Computed values

one-shot HSE06 on r2SCAN+rVV10 orbitals and geometries predicts that an unsupported 6-cation-layer (010) slab cleaved from ferroelectric o-Hf0.5Zr0.5O2 (Pca21) (polar axis c, Hf and Zr in alternate planes, 2×1 cell, bare, doped with 2 Gd for Hf and 1 O vacancy per 53 Å² cell, dopants in the outermost cation layer) (remark: not checked against measurements) has a solution energy (taking up bixbyite Gd2O3 and giving off monoclinic HfO2) of -0.043 eV per Gd.